Calculated properties

Compound & Space group & Theory & Result \\
\hline
tin iridium selenide SnIrSe & P2$_1$/c, No. 14 & PBE & formation energy -0.39 eV/atom \\
Ti2VSb & P42/mmc & r2SCAN & density 6.57 g/cm³; energy above competing phases 29 meV/atom; cohesive energy 4.53 eV/atom; states at Fermi level 1.07 per eV per atom \\
scandium plutonium oxide Sc$_6$PuO$_{12}$ & R-3, No. 148 & r2SCAN & computed band gap 0.96 eV \\
CaFe2O4 & Pna21 & r2SCAN+U & volume 15.2 Å³/atom \\